First-principles data

calcium platinum phosphide CaPtP (space group P3̄m1), neutral vacancy on the calcium sublattice (V_{Ca}), cell size N_atoms = 54 by HSE06 -> N(E) within ~0.4 eV of EF 0.369 states/eV per atom
palladium indium sulfide Pd₃In₂S₂ (space group R3̄m), oxygen at the sulfur position (O_{S}), 1 of 8 replaced by SG4 -> N(E) within ~0.4 eV of EF 0.427 states/eV per atom
hexagonal ZrPt₃, tantalum at the zirconium position (Ta_{Zr}) (site 2 of 2), 1 of 8 replaced by HISS -> N(E) within ~0.4 eV of EF 0.140 states/eV per atom
Zr2PdAl3 (space group R-3m), Nb substituting for Zr, 1 in 8 by HSE06 -> N(E) within ~0.4 eV of EF 0.618 states/eV per atom
Ta₂Pd₉Zn intermetallic (space group P4/mmm) by r2SCAN+SOC -> N(E) within ~0.4 eV of EF 0.392 states/eV per atom
calcium platinum bismuth phosphide CaPt₇Bi₂P₂ (space group I4/mmm) by PBEsol -> N(E) within ~0.4 eV of EF 0.353 states/eV per atom
Nb₃TiC₂Ge₂ (space group P3m1) by HISS -> N(E) within ~0.4 eV of EF 0.356 states/eV per atom
TaMo4CN4 (space group P3m1) by PBEsol -> N(E) within ~0.4 eV of EF 0.397 states/eV per atom